Formula, System, Method, Remark, Result
"amorphous Si3N4, surface groups: 4.3 NH2/nm² + 4.3 NH/nm²", "HfCl4 adsorbed on a full inhibitor layer of (3-aminopropyl)triethoxysilane (bound by APTES → SiC9H22NO3* + H*; 1.7 per nm²), surface cell area 1.16 nm²", transition-state theory on rev-vdW-DF2//r²SCAN+rVV10, not checked against measurements; one patch of a glass that a learned potential made; the reference layer relaxed to a lower form; the slab has a lower form; with estimated vibrations, Arrhenius desorption activation energy of the intact molecule at 250 °C 1.62 eV; base-10 logarithm of the rate constant for desorption of the intact molecule in s⁻¹ at 150 °C -2.1; base-10 logarithm of the rate constant for desorption of the intact molecule in s⁻¹ at 250 °C 1.6; base-10 logarithm of the rate constant for desorption of the intact molecule in s⁻¹ at 350 °C 4.1
clean Cu(111) surface, "H2 adsorbed on a full inhibitor layer of isopropanol (bound by iPrOH → C3H7O* + ½ H2; 3.4 per nm²), surface cell area 1.48 nm²", rev-vdW-DF2//r²SCAN+rVV10, r2SCAN+rVV10 missed its lab check on layers' densities and losses, energy change on adsorption of the intact molecule (negative if bound) -0.06 eV
amorphous SiO2 with 4.1 OH/nm², "reaction C6H6O3P* + H* → C6H6 + HO3P* at a full inhibitor layer of phenylphosphonic acid (bound by PhPO3H2 + OH* → PC6H6O3* + H2O; 3.4 per nm²), surface cell area 1.45 nm²", r²SCAN+rVV10, this method missed its lab check on layers' densities and losses; one patch of a glass that a learned potential made; other bonds change too; the slab has a lower form, "activation barrier 3.27 eV; highest barrier measured from an on-path minimum 3.33 eV; ΔEr (products adsorbed on the surface) 0.13 eV; reaction energy including product desorption 0.59 eV; byproduct desorption energy, E_des 0.46 eV"
Ru(0001) with a (2×2) overlayer of 0.25 ML O in hcp hollow sites, "reaction [C4H9S]* + Ru(EtCp)2 → EtCp* + [C4H9S]Ru(EtCp) (Ru(EtCp)2 = bis(ethylcyclopentadienyl)ruthenium) at a full inhibitor layer of butanethiol (bound by BuSH → C4H9S* + ½ H2; 5.7 per nm²), less one molecule per cell,, surface cell area 1.76 nm²", r²SCAN+rVV10, "not checked against measurements; an inhibitor lifts off the surface, over an unknown barrier; from a constrained structure, not a true saddle; the reference layer relaxed to a lower form", TS energy relative to separated reactants 4.50 eV; activation barrier relative to the adsorbed state 5.10 eV
clean W(110) surface, "reaction WF6 → WF5* + F* at a full inhibitor layer of aniline (bound by aniline → C6H6N* + ½ H2; 2.7 per nm²), less one molecule per cell,, surface cell area 1.48 nm²", r²SCAN+rVV10, -, shorter reacting W-F distance at the transition state 2.47 Å; longer of the two W-F distances involved in the reaction at the transition state 4.15 Å; transition-state W–W distance between the reacting atoms 2.82 Å
amorphous HfO2 with 6.7 OH/nm², "reaction Hf(NO3)4 → Hf(NO3)3* + NO3* at a full inhibitor layer of aniline (bound by aniline + OH* → C6H6N* + H2O; 4.2 per nm²), surface cell area 1.19 nm²", optB88-vdW//r²SCAN+rVV10, "not checked against measurements; a higher saddle may lie on the way; from a constrained structure, not a true saddle; one patch of a glass that a learned potential made", "TS energy relative to separated reactants 1.85 eV; shift of the transition-state energy by the inhibitor, inhibited less uninhibited surface, each at its best site 3.96 eV"
bare TiN(100), "reaction C4H7O2* + H2 → nPrCOOH + H* at a full inhibitor layer of butanoic acid (bound by nPrCOOH → C4H7O2* + ½ H2; 5.6 per nm²), 1.78 nm² cell", RPBE//r²SCAN+rVV10, r2SCAN+rVV10 missed its lab check on layers' densities and losses; other bonds change too, "activation barrier relative to the adsorbed state 2.75 eV; TS energy relative to separated reactants 2.85 eV; reaction energy from the separated reactants to the adsorbed products 1.56 eV; energy of the separated products relative to the separated reactants 0.58 eV; byproduct desorption energy, E_des -0.98 eV"
"Si(100)-(2×1), with one H on each dimer atom, carrying the product of Si-H* + Ru(tmm)(CO)3 → Si-Ru(CO)3(tmm·H)*", "reaction Ru(CO)3(tmm·H)* + H2 → Ru(CO)2(tmm·H)(H2)* + CO, 1.18 nm² cell, gas at 10 Pa", transition-state theory on HSE06-D3(BJ)//r²SCAN+rVV10, "not checked against measurements; from a constrained structure, not a true saddle; the precursor's own reaction is doubtful; with estimated vibrations", "log10 k_fwd (k_fwd in s⁻¹, adsorbed reactant) at 250 °C -2.7"
"hydroxylated hexagonal La2O3(0001), with 10.0 OH per nm²", "RuO4 adsorbed, 1.20 nm² cell", rev-vdW-DF2//r²SCAN+rVV10, "not checked against measurements; an electron probably moves on adsorption; its electronic state is in doubt; the slab has a lower form; the surface has many forms, and lower ones may exist", energy change on adsorption of the intact molecule (negative if bound) -0.83 eV
clean Mo(110) surface, "reaction MoO2Cl2 → MoOCl2* + O* at a full inhibitor layer of 1,3-diisopropylimidazol-2-ylidene (bound by IiPr → C9H15N2* + ½ H2; 2.0 per nm²), 1.54 nm² surface unit cell, gas-phase pressure of 10 Pa", transition-state theory on optB88-vdW//r²SCAN+rVV10, "not checked against measurements; from a constrained structure, not a true saddle; other bonds change too; the adsorbed precursor is ionized, so this holds only at about one per cell; the inhibitors move aside, over an unknown barrier; the product can fall back, so it assumes a further step that takes 1 s; the reference layer relaxed to a lower form; the top may be a constrained point on the way into the layer; with estimated vibrations", "base-10 logarithm of the per-site net rate in s⁻¹ at 250 °C, assuming no competing reactions 4.2"
bare C54-TiSi2(001) slab, "reaction C5H13O2Si* + H2 → C5H14O2Si + H* at a full inhibitor layer of trimethoxy(propyl)silane (bound by Si(nPr)(OMe)3 → SiC5H13O2* + CH3O*; 1.3 per nm²), surface cell area 1.57 nm²", RPBE//r²SCAN+rVV10, r2SCAN+rVV10 missed its lab check on layers' densities and losses; the slab has a lower form, "reaction energy from the separated reactants to the adsorbed products 0.22 eV; energy of the separated products relative to the separated reactants 0.09 eV; byproduct desorption energy, E_des -0.13 eV"
2×1 reconstruction of the Si0.5Ge0.5 (100) surface terminated with one hydrogen per dimerized atom, "MoO2Cl2 adsorbed, 1.22 nm² surface unit cell, gas-phase pressure of 10 Pa", transition-state theory on HSE06-D3(BJ)//r²SCAN+rVV10, not checked against measurements; one random arrangement of the alloy, "log10(equilibrium coverage) of the molecularly adsorbed species at 250 °C, as a fraction of sites and with reactions neglected -7.0"
amorphous Al2O3 with 7.2 OH/nm², "reaction O-H* + MoO2(acac)2 → O-MoO2(acac)* + Hacac (MoO2(acac)2 = bis(acetylacetonato)dioxomolybdenum) at a full inhibitor layer of (dimethylamino)trimethylsilane (bound by SiMe3(NMe2) + H* → SiC3H9* + C2H7N; 2.7 per nm²), less one molecule per cell,, surface cell area 1.11 nm²", r²SCAN+rVV10, not checked against measurements; crowded by its periodic images; one patch of a glass that a learned potential made; the slab has a lower form, activation barrier relative to the adsorbed state 0.95 eV
amorphous TiO2 at an OH density of 4.1 per nm² on which Ru(dmpd)2 has reacted with a surface O-H* to give O-Ru(dmpd)* and Hdmpd, "reaction Ru(dmpd)* + H2 → RuH(dmpd)* + H* (with that H on an atom that held the fragment), surface cell area 1.46 nm²", r²SCAN+rVV10, one patch of a glass that a learned potential made; the precursor's own reaction is doubtful, dTS(H–O) of the bond formed in the reaction 1.29 Å; dTS(Ru–H) of the bond formed in the reaction 1.75 Å; transition-state distance of the cleaved H-H bond 1.04 Å; lower bound on the imaginary frequency of the transition state 1179 1/cm; zero-point vibrational energy (ZPVE) correction to the transition-state energy vs separated reactants 0.10 eV
"bare cubic TaN(100), distorted", "reaction Hf(NEtMe)4 → C12H31HfN4* + H* (by C-H scission, with the H going to the surface's N; Hf(NEtMe)4 = tetrakis(ethylmethylamido)hafnium), 1.54 nm² cell, gas at 10 Pa", transition-state theory on r²SCAN+rVV10, this method missed its lab check on sticking probabilities; a structure isn't fully relaxed; the ideal slab's distortion is peculiar to this cell; with estimated vibrations, "base-10 logarithm of the per-site net rate in s⁻¹ at 150 °C, assuming no competing reactions 1.9; base-10 logarithm of the per-site net rate in s⁻¹ at 250 °C, assuming no competing reactions 3.7; base-10 logarithm of the per-site net rate in s⁻¹ at 350 °C, assuming no competing reactions 4.0; base-10 logarithm of the per-site net rate in s⁻¹ at 450 °C, assuming no competing reactions 3.9"
wurtzite CoO(0001) with 5.7 bridging OH per nm² (a model of native cobalt oxide), "reaction MoO2Cl2 → MoO2Cl* + Cl* at a full inhibitor layer of acetylacetone (enol) (bound by Hacac + OH* → C5H7O2* + H2O; 2.8 per nm²), less one molecule per cell,, surface cell area 1.40 nm²", r²SCAN+rVV10, "not checked against measurements; from a constrained structure, not a true saddle", "TS energy relative to separated reactants -2.55 eV; shift of the transition-state energy by the inhibitor, inhibited less uninhibited surface, each at its best site -0.07 eV"
amorphous WO3 with 4.1 OH/nm² (model of the native oxide on W), "MoCl5 adsorbed on a full inhibitor layer of 3-hexyne (bound by hexyne + H* → C6H11*; 2.7 per nm²), less one molecule per cell,, surface cell area 1.46 nm²", optB88-vdW//r²SCAN+rVV10, not checked against measurements; one patch of a glass that a learned potential made, energy change on adsorption of the intact molecule (negative if bound) -1.04 eV
"Mo native oxide, modeled as a-MoO3 with 4.1 OH/nm²", "reaction O-H* + Hf(NMe2)4 → O-Hf(NMe2)3* + HNMe2 (Hf(NMe2)4 = tetrakis(dimethylamido)hafnium) at a full inhibitor layer of butylphosphonic acid (bound by BuPO3H2 + OH* → PC4H10O3* + H2O; 3.4 per nm²), less one molecule per cell,, surface cell area 1.46 nm²", rev-vdW-DF2//r²SCAN+rVV10, not checked against measurements; a structure isn't fully relaxed; its electronic state is in doubt; one patch of a glass that a learned potential made; the reference layer relaxed to a lower form, reaction energy from the separated reactants to the adsorbed products -1.55 eV